Formula	Symmetry	System	Method	Remark	Result	expt.
Ti2TaMoCu2	P4mm	-	GGA-PBEsol	-	unit-cell parameter a 3.151 angstrom; cell length c 8.846 angstrom; mass density 9.450 g/cm³; nearest-neighbor distance averaged over all atoms 2.633 angstrom	-
C10H8Br2Cl2N2Pt	P-1	at 4 GPa	r2SCAN+D3(BJ)	-	lowest ω_opt(Γ) (< 0 if imaginary) 53.94 cm-1	-
Li3VO4	P2/c	-	HSE	-	minimum first-shell distance around V 1.718 angstrom; maximum distance from V to its first-shell neighbors 1.842 angstrom	-
strontium titanate	Amm2	-	GW (G₀W₀@PBE)	-	theoretical minimum direct band gap 3.837 eV	SrTiO3 (Pm-3m): smallest direct gap 3.74 eV (photoelectrolysis quantum efficiency)
FeIr6Al	P4/mmm	UUD spin structure	r²SCAN	-	total magnetic moment per atom 0.14 μB per atom	-
K2MnGeF6	R-3	spin-parallel state	GGA-PBEsol	-	total magnetic moment per atom 0.50 μB per atom	-
In7GaSe4S4	P3m1	(0001) biaxial strain, ε = +3%	rev-vdW-DF2	-	strain energy 11.27 meV per atom; mean in-plane stress σ_∥ (positive = tensile) 2.086 GPa	-
PdAg2Sn4	C2/m	-	GGA-PBEsol	-	bulk modulus B_0 82 GPa	-
Ta3Cr5	Cmmm	+3% uniaxial deformation along [010]	r²SCAN	-	maximum distance from Cr to its first-shell neighbors 3.140 angstrom; mean lateral strain ε_lat -1.019 %	-
CsICl6	R-3	(0001) biaxial strain, ε = -1.5%	GGA-PBEsol	doubtful	hole conductivity effective mass (directional harmonic mean) 3.237 mₑ	-
ScNi2Cd	Fm-3m	-	r²SCAN	-	bulk modulus B_0 127 GPa	-
RbAg2AuS2	C2/m	C2/m order with 33% unlike pairs	GGA-PBEsol	-	CBM effective mass 0.38 mₑ	-
Sc3GeN	Pm-3m	at 3 GPa	N12	-	density of electronic states g(E) within roughly 0.2 eV on either side of the Fermi level 0.550 states/eV per atom	-
Ba2BiSb3Se8	Cm	-	rSCAN	doubtful: it includes the strain energy of another functional's geometry	enthalpy of formation -0.86 eV/atom	-
Ag7Ga2	P-3m1	+1% uniaxial deformation along [0001]	GGA-PBEsol	-	density of electronic states g(E) within roughly 0.2 eV on either side of the Fermi level 0.267 states/eV per atom; strain energy 0.492 meV per atom; uniaxial normal stress (compression negative) 1.031 GPa	-
Cd3SiS2F6	P-3m1	-	r2SCAN+D3(BJ)	-	enthalpy of formation -2.16 eV/atom	-